harmonic transition-state theory on rev-vdW-DF2 run on reaction RuCp2* + H* → Ru(Cp)* + CpH* on Ru(10-15) (remark: this method missed its lab check on barriers; only an estimate, as no saddle converged) finished: log10 k_fwd (s⁻¹ per site, unit coverages) at 200 °C = -1.8, log10 k_fwd (s⁻¹ per site, unit coverages) at 300 °C = 0.9, log10 k_fwd (s⁻¹ per site, unit coverages) at 400 °C = 2.8, log10 of the reverse rate coefficient in s⁻¹ per surface site at 300 °C, for unit coverages of the reacting species = -7.9
harmonic transition-state theory on optB88-vdW//rev-vdW-DF2 run on CH2CCH* → CH2CC* + H* on Mo(111) (remark: the same calculation in rev-vdW-DF2 missed its lab check on barriers) finished: decadic logarithm of the forward rate coefficient in s⁻¹ at 200 °C = 8.4, decadic logarithm of the forward rate coefficient in s⁻¹ at 300 °C = 9.3, decadic logarithm of the forward rate coefficient in s⁻¹ at 400 °C = 9.9, log10 of the reverse rate coefficient in s⁻¹ per surface site at 300 °C, for unit coverages of the reacting species = 5.1